crystal & space group & case & theory & result \\
\hline
Ta$_{3}$WCo$_{2}$ & Fmm2 & (001)-plane biaxial strain: +1.5% & HSE06 & DOS within ~0.2 eV of E$_{F}$ 0.563 states/eV per atom; energy difference ΔE with respect to the unstrained lattice 6.393 meV per atom; avg. in-plane stress (+ = tension) 4.776 GPa \\
Mg$_{2}$Sn$_{4}$S$_{5}$Se & Pmm2 & - & HSE06 & V/N 23.0 A^3/atom \\